Calculated properties

We ran PET-MAD-S 1.6 (machine-learned potential) on TaNi5 (F-43m, no. 216) (under uniaxial strain of +1.2% in the [111] direction) (remark: without LO-TO splitting) and found that its highest optical phonon frequency at Γ is 452 cm-1.